Simulation summary

Ba2S3 in #109 was studied in r²SCAN, where its κph,a (300 K, r2SCAN BTE) equals 0.74 W/(m·K), its phonon thermal conductivity along b at 300 K from r²SCAN Boltzmann transport calculations equals 0.74 W/(m·K), its lattice thermal conductivity κL in the c direction at 300 K from the phonon BTE with the r2SCAN functional equals 0.45 W/(m·K), its MFP below which phonons contribute 50% of κ_lat at 300 K (r²SCAN, BTE) equals 3.6 nm, its direction-averaged phonon thermal conductivity of the isotopically pure crystal at 300 K from the Boltzmann transport equation with r2SCAN equals 0.64 W/(m·K) and its Γ_4ph/Γ_total of heat-carrying phonons at 300 K (r2SCAN, BTE) equals 27.7 %. Within r²SCAN, Sr3Al2N4 in Pnna is found to have a κph,a (300 K, r2SCAN BTE) of 2.74 W/(m·K), a phonon thermal conductivity along b at 300 K from r²SCAN Boltzmann transport calculations of 5.84 W/(m·K), a lattice thermal conductivity κL in the c direction at 300 K from the phonon BTE with the r2SCAN functional of 2.63 W/(m·K), a MFP below which phonons contribute 50% of κ_lat at 300 K (r²SCAN, BTE) of 10.0 nm, a direction-averaged phonon thermal conductivity of the isotopically pure crystal at 300 K from the Boltzmann transport equation with r2SCAN of 3.78 W/(m·K) and a Γ_4ph/Γ_total of heat-carrying phonons at 300 K (r2SCAN, BTE) of 5.8 %.